First-principles data

ωB97M(2) with measured sublimation enthalpies run on the reaction MoHCp(CO)3(g) + 1/4 CH3CH(CH3)OH(g) → Mo(s) + 1/4 CH3C(CH3)O(g) + 13/8 CH2CHCCH(g) + 3/2 CO2(g) (remark: the same calculation in ωB97M-V missed its lab check) finished: change in enthalpy on reaction, ΔH, at 298 K = 2.81 eV
ωB97X-D3(BJ) run on gaseous Ta(NtBu)(OH)3⁺, doublet, cation of: (tert-butylimido)trihydroxotantalum finished: minimum Hirshfeld spin population on an OH ligand = 0.00, max. Hirshfeld spin on one OH ligand = 0.03
r2SCAN with HSE06 band edges run on hafnium zirconate (HfZrO4) in P-1, no. 2, Cr_Hf center, ordered compound, μi set to the pure elements (remark: not checked against measurements) finished: ΔHf (EF = E_VBM + Eg/2) = 5.39 eV, thermodynamically stable charge state at EF = E_VBM + Eg/2 = -1 e
BEEF-vdW on rescaled rev-vdW-DF2 geometries run on N in place of one Ni atom in the top plane of the ferromagnetic Ni(111) surface, N displaced from the lattice site after relaxation (remark: the same calculation in rev-vdW-DF2 missed its lab check on pure metals; metastable, as the impurity lies lower away from the site) finished: N_Ni defect formation energy with chemical potentials from gas-phase NH3 minus 3/2 H2 for N and the ferromagnetic elemental solid for Ni = 2.00 eV, energy of the impurity at this site relative to the same kind of site 4.0 Å deep (negative means more stable here) = -0.87 eV